| Formula | Case | Functional | Remark | ⁶⁷Zn NMR quadrupolar coupling parameter C_Q [MHz] | Electric-field-gradient (EFG) asymmetry η |
|---|---|---|---|---|---|
| low-density amorphous InGaZnO₄ (4.75 g/cm³) | Zn atom (bonded to 4 O; 3.53 Å from the defect) at an O vacancy holding two H (charge +2; as one H on metal and a hydroxyl; the missing O was bonded to 1 In, 1 Ga and 1 Zn; nearest metals Ga at 1.8 Å, In at 2.1 Å, Zn at 2.6 Å, Ga at 3.1 Å and Zn at 3.8 Å) | r²SCAN | such values missed their lab check; a learned potential made the glass | 27.6 | 0.34 |